First-principles data

Within r²SCAN ΔSCF, the Zn_Al–Si_Al complex in w-AlN (charge 0, atom: Si with 4 N at 1.73 to 1.79 Å, part of the defect) (remark: such values missed their lab check; the frozen core may make Si's shifts 10 to 20% too large) is found to have a Si 2p XPS chemical shift vs. Si on the Al site (q = +1) of -0.64 eV, an initial-state component of the Si 2p XPS chemical shift, referenced to silicon substituting for aluminum in the +1 charge state of -0.64 eV and a final-state component of the Si 2p CLS (vs. Si_Al with q = +1) of 0.00 eV.
A Si atom (bonded to 4 O at 1.58 to 1.72 Å; 4.2 Å from the defect's centre; 0.9 Å into the amorphous SiO2 from the interface) at interstitial H (charge +1; 0.9 Å into the amorphous SiO2 from the interface) in a stack of amorphous HfO2 on amorphous SiO2 was studied in r²SCAN ΔSCF on HSE06 geometries (remark: atoms' shifts narrowly missed their lab check; one small model of the interface; the frozen core made Si's shifts 12% too large in test molecules), where its Si 2p core-level shift relative to the same atom in the defect-free structure equals 0.31 eV.
Within HSE06 ΔSCF, a Si atom (bonded to 1 H at 1.47 Å, 2 Si at 2.34 to 2.35 Å and 1 Ge at 2.38 Å; bonded to the added H; 4.6 Å into the Si0.75Ge0.25 from the Si0.75Ge0.25/SiO2 interface at the channel's upper face) at a Si vacancy with added 4 H (charge 0; 3.0 Å into the Si0.75Ge0.25 from the Si0.75Ge0.25/SiO2 interface at the channel's upper face) in a stack of HfO₂/SiO₂ bilayer on (001)-oriented Si₀.₇₅Ge₀.₂₅ epitaxially strained to the Si lattice (remark: atoms' shifts narrowly missed their lab check; one small model of the interface; the alloy is an ordered stand-in; the frozen core made Si's shifts 12% too large in test molecules) is found to have a Si 2p binding energy shift referenced to the average in the interior of defect-free Si₀.₇₅Ge₀.₂₅ of -0.01 eV.
Within PBEsol ΔSCF on HSE06 geometries, a Si atom (bonded to 3 O at 1.59 Å and 1 Cl at 2.12 Å; bonded to the added Cl; 1.8 Å into the amorphous SiO2 from the interface) at an O vacancy with added Cl (charge +1; 0.4 Å into the amorphous SiO2 from the interface) in a stack of amorphous InGaZnO₄ with an amorphous SiO₂ overlayer (model #2) (remark: atoms' shifts narrowly missed their lab check; one small model of the interface; includes a wider rearrangement of the stack; the frozen core made Si's shifts 12% too large in test molecules) is found to have a Si 2p core-level shift with respect to the mean binding energy in the interior of a-SiO₂ without the defect of 0.85 eV, a Si 2p binding energy shift due to initial-state effects, relative to the line averaged over the interior of the amorphous SiO₂ before the defect is introduced of 1.19 eV and a final-state term in ΔEB(Si 2p), taking the interior mean of the defect-free amorphous SiO₂ as zero of -0.34 eV.
Within r²SCAN ΔSCF on HSE06 geometries, a Si atom (bonded to 1 H at 1.52 Å, 1 O at 1.65 Å and 2 Si at 2.33 to 2.34 Å; bonded to the added H; 1.3 Å into the Si from the interface) at a regular Si-Si bond with added H and OH (charge 0; 1.0 Å into the Si from the interface) in a stack of nitrided SiO₂ film on the Si(001) substrate (remark: atoms' shifts narrowly missed their lab check; one small model of the interface; the frozen core made Si's shifts 12% too large in test molecules) is found to have a Si 2p core-level shift relative to the same atom in the defect-free structure of 0.13 eV.
Within HSE06 ΔSCF, a Si atom (bonded to 1 O at 1.61 Å and 3 Si at 2.33 to 2.35 Å; bonded to the added O; 7.5 Å into the Si from the Si/SiO2 interface at the channel's upper face) at interstitial O (charge 0; 6.5 Å into the Si from the Si/SiO2 interface at the channel's upper face) in a stack of HfO2/SiO2 on Si(001) (remark: atoms' shifts narrowly missed their lab check; one small model of the interface; the frozen core made Si's shifts 12% too large in test molecules) is found to have a Si 2p core-level shift relative to the same atom in the defect-free structure of 0.54 eV.
A Si atom (bonded to 4 O at 1.60 to 1.64 Å; 6.0 Å from the defect's centre; 3.5 Å into the amorphous SiO2 from the interface) at interstitial H (charge +1; 0.1 Å into the amorphous SiO2 from the interface) in a stack of SiO₂/4H-SiC(112̄0) system with nitrogen incorporation was studied in r²SCAN ΔSCF on HSE06 geometries (remark: atoms' shifts narrowly missed their lab check; one small model of the interface; the frozen core made Si's shifts 12% too large in test molecules; includes this model's interface dipole), where its Si 2p binding energy minus its average over interior sites of the 4H-SiC without the defect equals 3.33 eV.
A Si atom (bonded to 1 H at 1.60 Å and 3 Si at 2.34 to 2.35 Å; bonded to the added H; 8.8 Å into the Si from the other interface) at interstitial H (charge +1; 8.0 Å into the Si from the interface) in a stack of Si₄O₅N₂/Si(001) was studied in HSE06 ΔSCF (remark: atoms' shifts narrowly missed their lab check; one small model of the interface; the frozen core made Si's shifts 12% too large in test molecules), where its Si 2p binding energy shift with respect to the average in the interior of defect-free silicon equals 1.17 eV.